First-principles data

| formula | system | functional | remark | thermodynamic charge-state transition energy (+1/0) measured from the valence band top of 4H-SiC [eV] |
|---|---|---|---|---|
| interstitial C near the interface of nitrided SiO2 on the polar faces of 4H-SiC | 2.2 Å into the amorphous SiO2 from interface 2, the C face, (000-1), of 4H-SiC against nitrided SiO2, bonded to 1 O + 1 Si at charge +2, bonded to 1 O + 2 Si at charge -2 | HISS | one site in one model; a metastable level in HSE06; includes a wider rearrangement of the stack; the same calculation in HSE06 missed its lab check | 0.64 |